Calculated properties

| Formula | Symmetry | System | experimental value | Method | Result |
|---|---|---|---|---|---|
| ordered In0.5Al0.5Sb | No. 160 | neutral antimony antisite on the aluminum site (Sb_Al), 28-atom supercell, referenced to the pure elements | - | MACE-MPA-0 (machine-learned potential) | defect formation energy 1.06 eV |
| β-silicon nitride | - | neutral oxygen interstitial defect (O_i), supercell of 28 atoms | undoped Si3N4 (amorphous): band gap = 5.0 eV (298 K) | PBE0@PBE | calculated widest gap near the Fermi level 6.151 eV; calculated gap between filled and empty levels 6.151 eV |